DFT results

* B1 In1 S3 (Cc): r²SCAN+rVV10 density 3.61 g/cc, E_compound − E_competing phases 36 meV per atom, E_coh 4.23 eV atom⁻¹
* LaGe (P21/c), no spin: DFT-r2SCAN density 6.37 g/cc, E_coh 4.78 eV atom⁻¹, total DOS at the Fermi energy 0.559 per eV per atom
* intermetallic W₃Co₂Al (P2₁/m): DFT-r2SCAN density 14.02 g/cc, E_compound − E_competing phases 89 meV per atom, E_coh 6.25 eV atom⁻¹, total DOS at the Fermi energy 0.46 per eV per atom
* V₂Fe₄Si₅ (vanadium iron silicide) (Ibam): DFT-r2SCAN density 6.00 g/cc, E_compound − E_competing phases 10 meV per atom, E_coh 5.03 eV atom⁻¹, total DOS at the Fermi energy 0.48 per eV per atom
* CuMg4V2O10 (P1): DFT-HSE06 density 3.79 g/cc, E_compound − E_competing phases 67 meV per atom
* Cu2Be2GeO5 (Cmc21): DFT-r2SCAN density 5.17 g/cc, E_compound − E_competing phases 249 meV per atom, E_coh 5.00 eV atom⁻¹
* Os₁₂Ir₅B₁₇ (osmium iridium boride) (P3m1): DFT-r2SCAN density 16.09 g/cc, E_compound − E_competing phases 30 meV per atom, E_coh 7.25 eV atom⁻¹, total DOS at the Fermi energy 0.29 per eV per atom
* Cd₃CoCr₈S₁₆ (cadmium cobalt chromium sulfide) (P6₃mc): DFT-r2SCAN density 4.18 g/cc, E_compound − E_competing phases 18 meV per atom, E_coh 3.95 eV atom⁻¹
* intermetallic NiGaAl (F4̄3m): DFT-r2SCAN density 5.81 g/cc, E_compound − E_competing phases 82 meV per atom, E_coh 4.09 eV atom⁻¹, total DOS at the Fermi energy 0.40 per eV per atom
* Ge1 Sb2 Se5 (C2/m): r²SCAN+rVV10 density 5.26 g/cc, E_compound − E_competing phases 166 meV per atom, E_coh 3.02 eV atom⁻¹, total DOS at the Fermi energy 0.08 per eV per atom
* F1 H1 I2 O5 (P1): r²SCAN+rVV10 density 4.81 g/cc, E_compound − E_competing phases 41 meV per atom, E_coh 2.85 eV atom⁻¹
* Au5 F1 Ge3 (P1): DFT-r2SCAN density 11.96 g/cc, E_compound − E_competing phases 40 meV per atom, E_coh 3.62 eV atom⁻¹, total DOS at the Fermi energy 0.16 per eV per atom
* Y2CoSnO6 (Pmc21): r²SCAN+U+rVV10 density 5.67 g/cc, E_compound − E_competing phases 67 meV per atom
* Pb₂TiO₅ (lead titanium oxide) (Ima2): r²SCAN+rVV10 density 8.33 g/cc, E_compound − E_competing phases 28 meV per atom, E_coh 5.16 eV atom⁻¹
* AlRuVO₅ (aluminum ruthenium vanadium oxide) (P2₁/c): r²SCAN+U density 5.59 g/cc, E_compound − E_competing phases 47 meV per atom, total DOS at the Fermi energy 0.09 per eV per atom
* ErCoGe (erbium cobalt germanide) (P6₃mc): DFT-r2SCAN density 9.23 g/cc, E_compound − E_competing phases 72 meV per atom, total DOS at the Fermi energy 0.34 per eV per atom